DFT results

Task: estimate the rSCAN result for Cs3Cl2Br (P-6m2) (under uniaxial strain of +1.6% in the [0001] direction).
Answer: electron effective mass m* 0.41 mₑ

Q: What does DFT (PBEsol) give for CsK3S2 (P-4m2) (at the lattice parameters of CsRb3S2)?
A: The electron effective mass m* is 0.35 mₑ.

Q: What does GFN1-xTB (tight binding) give for WMo2Se6 (P-6m2) ((0001) biaxial strain, ε = -3%) (remark: doubtful: it relaxed to a cell whose proportions differ from the given one's by over 8%)?
A: The electron effective mass m* is 0.71 mₑ.

Q: What does HSE06 hybrid DFT give for AlBNP (C2/m) (pressure: 15 GPa)?
A: The electron effective mass m* is 0.46 mₑ.